Simulation summary

HSE06 on r2SCAN geometries predicts that a Ga atom (bonded to 4 O; 2.71 Å from the defect) at interstitial H (charge -1; as H on metal; nearest metals Ga at 1.6 Å, Zn at 2.0 Å, Ga at 2.7 Å, Ga at 2.8 Å and Zn at 3.0 Å) in amorphous InGaZnO4 cooled from the melt at 3 K/ps (remark: such values missed their lab check; a learned potential made the glass; usually not the lowest form at this charge) has a ⁷¹Ga quadrupolar coupling constant C_Q of 19.8 MHz.